Calculated properties

crystal & system & theory & remark & result \\
\hline
HfO$_{2}$($\bar{1}$11) (monoclinic, hydroxylated, terminal OH 2.3/nm², bridging OH 2.3/nm²) & reaction O-H* + MoO2Cl2 → O-MoO2Cl* + HCl at a full inhibitor layer of (dimethylamino)trimethylsilane (bound by SiMe3(NMe2) + H* → SiC3H9* + C2H7N; 3.1 per nm²), supercell area 1.31 nm², p$_{gas}$ = 10 Pa & transition-state theory on HSE06-D3(BJ)//r²SCAN+rVV10 & not checked against measurements; from a constrained structure, not a true saddle; the products lie above the transition state; with estimated vibrations & log10 of net reaction events per site per second at 250 °C, disregarding competing reactions -11.3; log10 of net reaction events per site per second at 400 °C, disregarding competing reactions -8.8; log10 of net reaction events per site per second at 550 °C, disregarding competing reactions -7.2 \\
TiN(111) with θ(O) = 1 at the next N sites and θ(H) = 1/3 on top of the O & reaction O-H* + Hf(MeCp)2Me(OMe) → O-Hf(MeCp)2(OMe)* + CH4 (Hf(MeCp)2Me(OMe) = methoxo(methyl)bis(methylcyclopentadienyl)hafnium), supercell area 1.62 nm², p$_{gas}$ = 10 Pa & transition-state theory on optB88-vdW//r²SCAN+rVV10 & not checked against measurements & E$_{a}$ for desorption of the gaseous product (Arrhenius, 250 °C) 0.17 eV; 250 °C desorption rate constant of the gaseous product, as log10(k/s⁻¹) 11.4 \\